Simulation summary

Ge4Se3S (P-1), Sn on S's site, an ordered alloy by DD-RSH-CAM -> Sn–Ge nearest-neighbour bond length for charge -1 2.70 angstrom, Δr(Sn) from the lattice site, q = -1 0.22 angstrom, Sn–Ge nearest-neighbour bond length for charge -2 2.69 angstrom, Δr(Sn) from the lattice site, q = -2 0.14 angstrom